Calculated properties

crystal; case; functional; remark; result
amorphous In-Ga-Zn oxide (In:Ga:Zn = 5:1:6); "O atom (bonded to 2 In and 2 Zn; 3.46 Å from the defect) at interstitial H (charge +1; as a hydroxyl; nearest metals Zn at 2.6 Å, Ga at 2.7 Å, Zn at 2.8 Å, Zn at 2.8 Å and In at 2.9 Å)"; HSE06 on r2SCAN geometries; "such values missed their lab check; a learned potential made the glass; the sign means little, as η is near 1"; ¹⁷O quadrupole coupling constant (C_Q) -1.61 MHz
vertical stack of 4 MoS2 monolayers in the order AbA/CaC/AcA/CbC; stacking listed bottom to top, anions in uppercase; r2SCAN+rVV10; -; lattice const. (fixed to the 1L value) 3.171 Å
gaseous InF2Cl; -; ωB97M-V//r2SCAN+rVV10; only r2SCAN+rVV10 has a lab check's verdict; E_dim per dimer (negative = bound) -2.10 eV
step in which adsorbed Al(C2H5)2 and adsorbed TiF4 react to give adsorbed Al(C2H5)2F and adsorbed TiF3 on Al-terminated Al3Ti(110); -; harmonic transition-state theory on r2SCAN+rVV10//rev-vdW-DF2; "the same calculation in rev-vdW-DF2 missed its lab check on barriers; further bonds break past the saddle"; "lg(k_f/s⁻¹) at 200 °C, site-normalised, unit coverages 5.4; lg(k_f/s⁻¹) at 300 °C, site-normalised, unit coverages 6.7; lg(k_f/s⁻¹) at 400 °C, site-normalised, unit coverages 7.5"